Computed values

- MgAl2N2 in No. 166, (11-20)-oriented surface, t_film = 9.1 Å: PBE calculated electronic band gap 0.83 eV
- Ti5VN6 in No. 12, (100)-oriented surface, t_film = 18.8 Å: r2SCAN+rVV10 calculated electronic band gap 0.00 eV